{"formula": "Si2Ti", "sg": "Fddd", "case": "freestanding 1.24-nm-thick (010)-oriented thin film, with a the shortest axis and c the longest, 18 atomic layers, both faces Si-terminated and cut 0.72 Å above the next Ti layer, with 4.9 F atoms/nm² adsorbed in an ordered layer on the top face", "xc": "r2SCAN", "remark": "not checked against measurements", "surface binding energy per adsorbed F atom with respect to ½ F2 (negative if favourable, not ZPE-corrected) [eV]": -4.44}
{"formula": "Nb", "sg": "Im-3m", "case": "freestanding 1.17-nm-thick (110)-oriented thin film, 5 atomic layers, with 6.4 F atoms/nm² adsorbed in an ordered layer on the top face", "xc": "PBEsol on rescaled r²SCAN geometries", "remark": "not checked against measurements", "surface binding energy per adsorbed F atom with respect to ½ F2 (negative if favourable, not ZPE-corrected) [eV]": -4.61}
{"formula": "Mo", "sg": "Im-3m", "case": "freestanding 2.9-nm-thick (110)-oriented thin film, 13 atomic layers, with 7.1 F atoms/nm² adsorbed in an ordered layer on the top face", "xc": "PBEsol on rescaled r²SCAN geometries", "remark": "not checked against measurements", "surface binding energy per adsorbed F atom with respect to ½ F2 (negative if favourable, not ZPE-corrected) [eV]": -4.07}